Simulation summary

DFT-r2SCAN run on Ca5SnS6 [C2/m] finished: electronic permittivity = 5.50, ionic permittivity = 12.7, refractive index = 2.35, birefringence = 0.008, reflectance below the gap = 0.162, electronic polarisability = 40.4 Å³ per formula unit
DFT-HSE06 run on Ca2MgS3 [Immm] finished: electronic permittivity = 4.66, refractive index = 2.16, birefringence = 0.002, reflectance below the gap = 0.134, electronic polarisability = 16.8 Å³ per formula unit
DFT-HSE06 run on Cr₈O₂₁ [P-1] finished: electronic permittivity = 3.96, refractive index = 1.99, birefringence = 0.178, reflectance below the gap = 0.110, electronic polarisability = 48.1 Å³ per formula unit
r2SCAN and r2SCAN+rVV10 run on Mg(XeF₂)₂(AsF₆)₂ [Pbam] finished: electronic permittivity = 2.10, ionic permittivity = 1.98, refractive index = 1.45, birefringence = 0.111, reflectance below the gap = 0.034, electronic polarisability = 21.3 Å³ per formula unit
r2SCAN+U and HSE06 run on MnGe(SO₄)₃ [R3c] finished: electronic permittivity = 2.58, ionic permittivity = 4.02, refractive index = 1.61, birefringence = 0.009, reflectance below the gap = 0.054, electronic polarisability = 18.0 Å³ per formula unit
DFT-HSE06 run on BaGeS₃ [P2₁/c] finished: electronic permittivity = 4.78, refractive index = 2.19, birefringence = 0.167, reflectance below the gap = 0.139, electronic polarisability = 17.6 Å³ per formula unit
DFT-HSE06 run on TiNbO₄ [Cm] finished: electronic permittivity = 7.34, refractive index = 2.71, birefringence = 0.647, reflectance below the gap = 0.212, electronic polarisability = 10.9 Å³ per formula unit
DFT-HSE06 run on Cu7V6O19 [P-1] finished: electronic permittivity = 8.66, refractive index = 2.94, birefringence = 0.220, reflectance below the gap = 0.243, electronic polarisability = 57.8 Å³ per formula unit
DFT-r2SCAN run on MgZn₂(AsO₄)₂ [P2₁/c] finished: electronic permittivity = 2.96, ionic permittivity = 4.51, refractive index = 1.72, birefringence = 0.055, reflectance below the gap = 0.070, electronic polarisability = 16.2 Å³ per formula unit
DFT-r2SCAN run on Pd₂OCl₂ [I4₁/amd] finished: electronic permittivity = 6.36, ionic permittivity = 1.15, refractive index = 2.52, birefringence = 0.152, reflectance below the gap = 0.187, electronic polarisability = 15.3 Å³ per formula unit
DFT-r2SCAN run on CaHfO₃ [Imma] finished: electronic permittivity = 4.07, ionic permittivity = 46.3, refractive index = 2.02, birefringence = 0.011, reflectance below the gap = 0.114, electronic polarisability = 7.77 Å³ per formula unit
r2SCAN and HSE06 run on Y₄MnOS₆ [P6₃mc] finished: electronic permittivity = 6.46, ionic permittivity = 14.3, refractive index = 2.54, birefringence = 0.036, reflectance below the gap = 0.190, electronic polarisability = 36.1 Å³ per formula unit